DFT results

formula & case & method & result \\
\hline
gaseous HOCl⁺ & doublet, cation of: hypochlorous acid & ωB97X-D3(BJ) & Hirshfeld charge on the O atom 0.09 e; Hirshfeld charge on the H atom 0.30 e; Hirshfeld charge on the Cl atom 0.62 e; Hirshfeld spin population on the O atom 0.40; Hirshfeld spin population on the H atom 0.01; Hirshfeld spin population on the Cl atom 0.59 \\
gaseous cyclopentanone & - & ωB97X-D3(BJ) & Hirshfeld charge on the O atom -0.27 e; Hirshfeld charge on the C atom that bears no H 0.15 e; least positive Hirshfeld charge on one CH2 group 0.02 e; most positive Hirshfeld charge on one CH2 group 0.04 e \\
gaseous OtBu⁺ & singlet, rearranged, cation of: tert-butoxyl radical & ωB97X-D3(BJ) & Hirshfeld charge on the O atom -0.01 e \\
gaseous OH⁺ & triplet, cation of: hydroxyl radical & ωB97X-D3(BJ) & Hirshfeld charge on the O atom 0.62 e; Hirshfeld charge on the H atom 0.38 e; Hirshfeld spin population on the O atom 1.95; Hirshfeld spin population on the H atom 0.05 \\
gaseous Cl2O & name: dichlorine monoxide & ωB97X-D3(BJ) & Hirshfeld charge on the O atom -0.10 e; Hirshfeld charge on each Cl atom 0.05 e \\
gaseous HOI⁺ & doublet, cation of: hypoiodous acid & ωB97X-D3(BJ) & Hirshfeld charge on the O atom -0.10 e; Hirshfeld charge on the H atom 0.25 e; Hirshfeld charge on the I atom 0.85 e; Hirshfeld spin population on the O atom 0.23; Hirshfeld spin population on the H atom 0.01; Hirshfeld spin population on the I atom 0.76 \\
gaseous OBr2⁻ & doublet, anion of: oxygen dibromide & ωB97X-D3(BJ) & Hirshfeld charge on the O atom -0.32 e; least positive Hirshfeld charge on one Br atom -0.53 e; most positive Hirshfeld charge on one Br atom -0.16 e; Hirshfeld spin population on the O atom 0.48; lowest Hirshfeld spin population on one Br atom 0.05; highest Hirshfeld spin population on one Br atom 0.47 \\